At the PBEsol level, Mn₆FeNi (Pm3̄) (remark: doubtful: the average over energy may be far from the value at the Fermi level itself, and can even change the other way) shows an average DOS within approximately ±0.2 eV of the Fermi level of 1.441 states/eV per atom.
According to PBEsol, Ti₃VO₆ (Pm) (uniaxial [010] strain of +2%) has an average DOS within approximately ±0.2 eV of the Fermi level of 0.448 states/eV per atom, a spin polarization around the Fermi energy of -4.31 %, a maximum local spin moment of 0.222 Bohr magnetons, a strain energy per atom of 3.496 meV/atom and a tension-positive uniaxial stress of 5.449 GPa.
At the PBEsol level, Mn3PtAu2Sb3 (P3m1) (on the lattice of Mn3PtNi2Sb3) shows an average DOS within approximately ±0.2 eV of the Fermi level of 0.429 states/eV per atom, a spin polarization around the Fermi energy of -26.47 % and a maximum local spin moment of 3.841 Bohr magnetons.
At the WC level, Ni3Pt2Mn (P4/mmm) shows an average DOS within approximately ±0.2 eV of the Fermi level of 1.219 states/eV per atom, a spin polarization around the Fermi energy of -23.68 % and a maximum local spin moment of 3.472 Bohr magnetons.
According to PBE, a nanosheet of WPt₂S₆ has an average DOS within approximately ±0.2 eV of the Fermi level of 0.624 states/eV per atom.
At the optB88-vdW level, SnSiGe₂ (Fmm2) ((001)-plane biaxial strain: +1%) shows an average DOS within approximately ±0.2 eV of the Fermi level of 0.064 states/eV per atom, a strain energy per atom of 1.664 meV/atom and an avg. in-plane stress (+ = tension) of 0.899 GPa.
At the PBEsol level, Ni₃AgAl₄ (Cmmm) ((001)-plane biaxial strain: -1.5%) shows an average DOS within approximately ±0.2 eV of the Fermi level of 0.332 states/eV per atom and an avg. in-plane stress (+ = tension) of -1.963 GPa.
According to PBEsol, Hf₂Ta₂NbC₅ (R3̄m) ((0001)-plane biaxial strain: +2%) has an average DOS within approximately ±0.2 eV of the Fermi level of 0.262 states/eV per atom, a strain energy per atom of 16.39 meV/atom and an avg. in-plane stress (+ = tension) of 11.41 GPa.